First-principles data

We ran PBEsol on ordered CdAs0.75P1.25 (P1) and found that its formation energy is -0.1 eV/atom.
We ran GW (G0W0@PBE) on B1 BeO and found that its theoretical smallest direct gap is 11.20 eV. Experimentally, BeO (P63mc) has a band gap of 10.5 eV (300 K, average over anisotropy).
We ran PET-OMat-S (machine-learned potential) on FeCo3Pt (P2_1/m) and found that its volume is 12 Å³/atom.
We ran QSGW on HfSSe (P6_3mc) (-0.75% axial strain in the [1-100] direction) and found that its theoretical band gap is 1.7 eV.
We ran r2SCAN+rVV10 on Ni2GaSnAl (Cm) and found that its volume is 15 Å³/atom.
When CaRuNi3O8 (R-3m) is calculated with PBEsol+DMFT, the largest lasting moment of a d shell in the paramagnet is 2.175 μB and the largest instantaneous moment of a d shell is 2.566 μB.
We ran PBEsol on ordered Sc0.5Ga0.5N (P3m1) (pressure: 6 GPa) (remark: without LO-TO splitting) and found that its highest zone-center phonon frequency is 638 cm-1.
We ran SevenNet-l3i5 (machine-learned potential) on Ag8Ni (I4/mmm) and found that its bulk modulus is 106 GPa.
We ran SCAN on SbAl2B2As5 (R3m) (remark: doubtful: it includes the strain energy of another functional's geometry) and found that its formation energy is 0.1 eV/atom.
When SnPbAs2 (R3m) is calculated with rVV10, the lowest optical phonon at the zone centre (negative if imaginary) is 42.52 cm⁻¹.
When Y4CoRhPd (P2/m) is calculated with r2SCAN, the elastic Debye temperature is 263.5 K.
We ran r2SCAN on Nb15Co (Cmmm) and found that its longest distance from Nb to its first shell of neighbours is 3.336 Å.